formula & method & remark & result \\
\hline
Pd$_3$Ti on a HfO$_2$ substrate & r2SCAN with HSE06 band edges & a learned potential made the glass; doubtful & Schottky barrier Φ$_p$ 3.633 eV \\
cubic Laves phase YRh$_2$ (111) on trigonal SrMg$_2$N$_2$ (0001) & r2SCAN+rVV10 with HSE06 band edges & this method failed a lab check: a barrier's change between two metals on one substrate & Schottky barrier Φ$_n$ 1.40 eV; Schottky barrier Φ$_p$ 1.55 eV \\
Hf$_{0.7}$Sc$_{0.3}$O$_{1.85}$/GaN interface & r2SCAN with hybrid band edges & a learned potential made the glass; this method failed a lab check: barrier for electrons & electron tunneling barrier 1.939 eV \\
C2/m CuAl(11-2) on F-43m BN(110) & r2SCAN+rVV10 with HSE06 band edges & this method failed a lab check: a barrier's change between two metals on one substrate & Schottky barrier Φ$_n$ 2.79 eV; Schottky barrier Φ$_p$ 3.00 eV \\